Simulation summary

When a neutral missing lead atom in tetragonal ordered PbSe$_{0.5}$Te$_{0.5}$ (I4$_{1}$/amd) (32-atom host supercell) is calculated with DFT-LDA (remark: doubtful: the moment doesn't fit the electron count, so bands are partly filled on this k-mesh), the total spin magnetic moment of the cell is 0.739 μB and the max. atomic spin moment m$_{s}$ is 0.186 μB.